Computed values

Tl2SnS3 [#12] by DFT-HSE06 → calculated bandgap energy 1.40 eV; vs experiment: band gap = 1.44 eV (indirect)